r2SCAN ΔSCF on r2SCAN+rVV10 geometries run on pristine monoclinic HfO₂(-111), surface Hf atom (bonded to 6 O, and to O of the adsorbate; 1.0 Å below the adsorbate-free surface's top heavy atom; one of 2 alike) beside intact adsorbed acetylacetone (enol), coverage 0.76 per nm² (remark: its lab check passed, but had no case like this; at best metastable, as a reacted form is lower; less sure for a transition metal in a compound) finished: Hf 4f7/2 binding energy shift relative to the substrate peak = 0.06 eV, initial-state component of the Hf 4f7/2 binding energy shift with respect to the substrate line = -0.05 eV, Hf 4f7/2 XPS shift due to final-state effects, measured from the substrate's own peak = 0.11 eV